Computed values

PBEsol run on bulk diffusion of Zn in Ir (remark: the same calculation in r2SCAN missed its lab check) finished: migration barrier of the pair of substitutional Zn and a vacancy on Ir sites = 2.56 eV